{"formula": "AsH₃ adsorption on fluorinated bixbyite In₂O₃(111), bridging F coverage 3.4 nm⁻²", "case": "0.56 intact molecules per nm²", "xc": "r2SCAN+rVV10", "minimum As-In distance between adsorbate As and surface In [Å]": 2.84, "largest change in As-H bond length on adsorption [Å]": -0.019}